Crystal & Symmetry & Case & Functional & Remark & Calculated Eg [eV] & experiment \\
\hline
Y2Pd6B & R-3m & (0001) surface, 9.3 Å film & HSE06 & - & 0.00 & - \\
Ba2NiGe & R3m & - & HSE06 & - & 0.00 & - \\
CaHI & P4/nmm & ultrathin sheet, 3-layer & TASK & doubtful: the result may owe much to the strain of another method's geometry & 4.99 & - \\
(110)-oriented RuNbO4 surface & I41md & 9.6 Å thick & HISS & doubtful & 2.08 & - \\
(010)-oriented Sb4Se3Te3 surface & Immm & 9.1 Å thick & HSE06 & - & 0.00 & bulk Sb2Se1.5Te1.5 (alloy): optical gap = 0.09 eV (optical properties) \\
(110)-oriented TaNb3Ru4 surface & P4/mmm & 4.3 Å thick & HSE06 & - & 0.00 & - \\
(100)-oriented Cr2As surface & P4/nmm & 5.2 Å thick & r²SCAN & - & 0.00 & - \\
(11-20)-oriented Y2C electride surface & R-3m & 8.9 Å thick & HSE06 & - & 0.00 & bulk Y2C (R-3m): band gap = 0 eV (metallic, no gap) \\
Sc2BiSe & R3m & - & HSE06 & - & 0.00 & - \\
(101)-oriented Ti2Ru3Ga surface & P4/mmm & 11.5 Å thick & HSE06 & - & 0.00 & - \\
(110)-oriented Rb2NaRhF6 surface & Fm-3m & 6.0 Å thick & r2SCAN+D3(BJ) & - & 2.44 & - \\
(010)-oriented Gd2Si2O7 surface & P21/c & 16.5 Å thick & HSE06 & - & 5.50 & - \\
(100)-oriented IrPTe surface & Pmn21 & 9.6 Å thick & r²SCAN & - & 0.00 & - \\
Cd2ZnS2Te & Cm & - & HSE06 & - & 1.41 & - \\
(110)-oriented Nb2W2Mo surface & Fmm2 & 6.5 Å thick & HISS & - & 0.00 & - \\
(010)-oriented Ca2NiCuSn4 surface & Amm2 & 10.9 Å thick & LDA & - & 0.00 & - \\